DFT results

orthorhombic NiPt₇Sn [Imm2]; DFT (PBEsol); density of states within about 0.2 eV of the Fermi level: 1.094 states/eV per atom; spin polarisation near the Fermi level: -7.76 %; largest spin moment on one atom: 0.258 μB
cubic MoFe₄Au [F4̄3m], under biaxial strain of +1% in the (001) plane; DFT (PBEsol) (remark: doubtful); density of states within about 0.2 eV of the Fermi level: 0.834 states/eV per atom; spin polarisation near the Fermi level: -11.55 %; largest spin moment on one atom: 1.772 μB; energy relative to the unstrained cell: 2.498 meV/atom; mean in-plane stress, positive in tension: 3.465 GPa
CsTaBr3 [P63/mmc]; AM05 (remark: doubtful: the k-mesh, or the interpolation on it, may be too coarse); density of states within about 0.2 eV of the Fermi level: 0.340 states/eV per atom
Ru2Al3 [I4/mmm]; HSE06 hybrid DFT; density of states within about 0.2 eV of the Fermi level: 0.183 states/eV per atom